Within DFT (PBE), Zr2V3Fe9P7 (P-6) is found to have a formation energy per atom of -0.71 eV atom⁻¹.
Within DFT (PBE), ordered Ba0.5Sr0.5Mg2P2 (P-3m1) is found to have an electron band mass of 0.51 m0.
Within DFT (PBEsol), TiO2 (P3_221) (uniaxial [1-100] strain of +1.6%) (remark: doubtful) is found to have a harmonic mean of the directional hole effective masses of 1.697 m0. As measured, unstrained TiO2 (anatase, I41/amd) has a hole mass of 0.8 m_e.
Ga4B2N3Sb3 (Cm) was studied in rSCAN (remark: doubtful), where its density of states within about 0.4 eV of the Fermi energy equals 0.235 states/eV per atom.
Within PET-OMat-S (machine-learned potential), ordered Mg0.75Hg0.25Se0.25Te0.75 (R3m) is found to have a lowest q = 0 optical phonon frequency ν_opt (minus sign if imaginary) of 21.53 cm^-1.
Within GFN1-xTB (tight binding), HfTi7N8 (P2/m) is found to have a cell volume per atom of 9.2 Å^3/atom.
Within DFT-LDA, Mg2Zn3O5 (Cm) (+1.5% uniaxial strain along [100]) is found to have a cell volume per atom of 11.5 Å^3/atom.
Within DFT (PBE), PbSi2 (C2/m) ((001) in-plane biaxial strain of +1.6%) is found to have a distance from Pb to its farthest first-shell neighbor of 3.018 Å and a relative change in the (001) interplanar spacing of -1.130 %.